[our DFT code (LDA)] +2.5% strained C-terminated 3C-SiC(111) surface functionalized with ⅔ NC and ⅓ P: ΔE_graft = 0.420 eV per site, ionization energy = 10.0 eV, electron affinity χs = 8.84 eV
[HSE06] BaSnN2 [I-42d]: theoretical VBM–CBM gap = 2.5 eV
[learned potential, on a structure that it relaxed and DFT didn't] Ru2P [Pnma], (210) surface: adsorption energy of atomic hydrogen with the structure optimized and evaluated by a machine-learning potential = -0.68 eV, E_ads(CH3) from MLIP relaxation = 0.16 eV, adsorption energy difference E_ads(H) − E_ads(CH3) from MLIP relaxations = -0.84 eV
[r²SCAN] sodium tetrasilicate [P1]: V/N = 14 Å3/atom
[r2SCAN+rVV10] KNiGe [P4/nmm], (001) surface, no spin: work function Φ = 1.9 eV
[r²SCAN] Pd4PtSnP [P4/mmm]: V/N = 16 Å3/atom
[HSE06] Si2O3Cl2 [C2]: theoretical smallest valence-to-conduction band separation at the same k-point = 7.42 eV
[our DFT code (PBEsol)] SiO2: α-quartz with 1 O and 1 P added, and 1 Si removed, in charge state +1, structure b51e67: energy difference ΔE with respect to the starting configuration = -2.10 eV
[r²SCAN] UPt2 [Cmcm]: maximum local magnetic moment = 1.89 μB, μ0M = 0.00 T, magnitude of the spin polarisation of the Fermi-level density of states = 0.0 %, energy by which FM order is favored over the best competing order = -15 meV per magnetic atom
[r²SCAN] SrHf2Pd2 [I4/mmm], (001) surface: work function Φ = 2.1 eV
[r²SCAN] RhInSn [F-43m]: V/N = 21 Å3/atom
[Quantum ESPRESSO (PBE, unrelaxed)] TaMo (B2) at Mo richness 0: average surface energy γ_avg = 2.77 J/m2, spread in work function = 259 meV
[r²SCAN] Zr7Pd13 [C2/m]: enthalpy of formation = -0.8 eV/atom
[HSE06 defect energies in mass-action equilibrium] CuScO2 doped to 10^18 cm⁻³ with magnesium, grown at 640 °C in 10^−1.5 bar of hydrogen with anion and copper shares of 0.3 and 1 respectively, and subsequently annealed at 350 °C (remark: hydrogen from H2 or its compound with the anion, whichever gives it the lower chemical potential): log₁₀(p/cm⁻³) = 17.33, log10 of the compensating charge density in e/cm³ = 14, supersaturation Δμ = -0.175 eV
[r²SCAN] CrNiSi2 [P2_1]: magnetic moment = 0.0 μB/atom
[HSE06+D3] Cu2IBr [P4/nmm]: enthalpy of formation = -0.3 eV/atom
[r2SCAN+D4] ThTeF2 [Pmma]: V/N = 23 Å3/atom
[our DFT code (PBEsol)] indium-doped silicon (1×10¹⁸ cm⁻³) topped by 20 nm doped with phosphorus to 5×10²⁰ cm⁻³, after a drive-in of 0.0035 s at 1250 °C: dopant drive-in distance = 7.92 nm, Rs = 217 Ω/sq, profile abruptness at Xj = 0.960 nm/decade, electrically active surface concentration = 38.5 10¹⁹ cm⁻³
[PET-MAD, by classical dynamics] KAg3SnS4 [I222], element: Ag, temperature: 600, vacancies: 0 (remark: an upper limit): log₁₀ of the silver tracer diffusion coefficient D* (or its upper limit) in the pristine crystal at 600 K, from MD with a universal interatomic potential = -4.92 cm²/s, base-10 logarithm of the silver ionic conductivity (or its upper limit) in the pristine crystal at 600 K from molecular dynamics with a universal interatomic potential = 0.41 S/cm
[r2SCAN+rVV10] TaSe2Br2 [P-1]: magnetic moment = 0.0 μB/atom
[r2SCAN+rVV10] Li4Ba3As4 [Immm]: mass per unit volume = 4.65 g/cm3, energy above the convex hull of competing phases = -7 meV per atom, E_coh per atom = 3.44 eV/atom
[our DFT code (r2SCAN)] ZnTe, doped with 10^19.42 cm⁻³ P, grown at 1000 °C with anion share 0.4: log₁₀(p/cm⁻³) = 19.42, acceptor ionisation energy = 0.0447 eV, log10 of the compensating charge density in e/cm³ = 13.54, supersaturation Δμ = -0.462 eV
[our DFT code (PBEsol)] Al2O3: the α-Al2O3(0001) surface with 2 F and 2 H added, structure 480935: energy difference ΔE with respect to the starting configuration = 0.62 eV
[r²SCAN] BiIn11Ge12O42 [P-3m1]: shallow-donor binding energy in the hydrogenic effective-mass approximation = 9.56 meV, orbit radius of a donor electron in the hydrogenic model = 33.6 Å, static dielectric constant for point-charge screening = 22.4